| Compound | System | Theory | Remark | Result |
|---|---|---|---|---|
| the reaction CCOH* → CCO* + H* on Al/Ru-terminated RuAl(110) | - | optB88-vdW//rev-vdW-DF2 | the same calculation in rev-vdW-DF2 missed its lab check | activation barrier from the adsorbed reactant 0.89 eV |
| reaction Ni(tmeda)Cl2* → Ni(tmeda)Cl* + Cl* on Al-terminated NiAl(100) | tmeda: tetramethylethylenediamine | r2SCAN+rVV10//rev-vdW-DF2 | the same calculation in rev-vdW-DF2 missed its lab check; may be bound too weakly, as this method favours another spin; it probably has a faster way to split | activation barrier from the adsorbed reactant 0.16 eV; energy of the transition state relative to the gas-phase reactant -4.69 eV |
| CH3CH2CCH* → CH3CH2CC* + H* on Co/Si-terminated CoSi2(110) | - | r2SCAN+rVV10//rev-vdW-DF2 | the same calculation in rev-vdW-DF2 missed its lab check | activation barrier from the adsorbed reactant 1.88 eV; energy of the transition state relative to the gas-phase reactant -1.10 eV |
| CF3CCHC(CF2)O(ads) → CF2CCHC(CF2)O(ads) + F(ads) on Al/Cu-terminated θ-CuAl2(101) | - | RPBE//rev-vdW-DF2 | - | activation barrier from the adsorbed reactant 0.29 eV |
| reaction Ir(C2H4)2(acac)* → Ir(C2H4)2* + acac* on Ir(111) precovered with 23.0 B per nm² | 1.61 nm² cell, acac: acetylacetonate | r2SCAN+rVV10//rev-vdW-DF2 | the same calculation in rev-vdW-DF2 missed its lab check on clean surfaces' barriers; the layer has a lower arrangement that the search missed; the barrier may be too high, as the path starts above the reactants' lowest state; the search may have missed a lower arrangement of the layer; the saddle is mainly another motion than the bond's breaking | activation barrier from the adsorbed reactant 0.62 eV; energy of the transition state relative to the gas-phase reactant -2.32 eV |
| MoOI2(ads) → MoI2(ads) + O(ads) on tetragonal MoSi2(110) (Mo/Si termination) | - | r2SCAN+rVV10//rev-vdW-DF2 | the same calculation in rev-vdW-DF2 missed its lab check | activation barrier from the adsorbed reactant 1.08 eV |
| reaction Hf(cyclo[CCHCHCHCH])Cl* → HfCl* + cyclo[CCHCHCHCH]* on Hf/N-terminated HfN(100) | - | rev-vdW-DF2 | this method missed its lab check; the saddle is mainly another motion than the bond's breaking | activation barrier from the adsorbed reactant 2.29 eV |
| Ta(CH3)(NH)Cl* decomposition to Ta(CH3)Cl* and NH* over the N-terminated (10-11) facet of epsilon-TaN | - | optB88-vdW//rev-vdW-DF2 | the same calculation in rev-vdW-DF2 missed its lab check; the saddle has no imaginary mode on a rigid slab | activation barrier from the adsorbed reactant 0.94 eV |
| reaction MoH2(EtCp)2* → MoH2(cyclo[C(CH2CH2)CHCHCHCH])(EtCp)* + H* on Mo(110) precovered with 9.1 NH per nm² | lateral cell area: 1.75 nm² | rev-vdW-DF2 | this method missed its lab check on clean surfaces' barriers; the layer rearranges into a higher form than its reference, and a lower one may exist; an adsorbate's ring lies on the surface, and has nearly left its metal; the layer has a lower arrangement that the search missed; the program warned about an electronic state | activation barrier from the adsorbed reactant 1.15 eV |
| the reaction Cu(CF3C(O)CC(CF3)O)(vtms)* → Cu(vtms)* + CF3C(O)CC(CF3)O* on Al/Cu-terminated η2-CuAl(001) (axes b < c < a) | vtms: vinyltrimethylsilane, SiC5H12 | r2SCAN+rVV10//rev-vdW-DF2 | the same calculation in rev-vdW-DF2 missed its lab check | activation barrier from the adsorbed reactant 0.13 eV |
| OC(O)CC(O)O* fragmentation step giving CC(O)O* + CO2* on an Pt(111) slab | - | optB88-vdW//rev-vdW-DF2 | the same calculation in rev-vdW-DF2 missed its lab check | activation barrier from the adsorbed reactant 0.75 eV |
| reaction Ru(dmbd)(CO)3* → Ru(CH3C(CH)C(CH2)CH3)(CO)3* + H* on Ru(10-15) precovered with 5.9 O per nm² | 1.69 nm² cell, dmbd: 2,3-dimethylbutadiene | RPBE//rev-vdW-DF2 | the search may have missed a lower arrangement of the layer | activation barrier from the adsorbed reactant 1.45 eV; energy of the transition state relative to the gas-phase reactant 1.21 eV |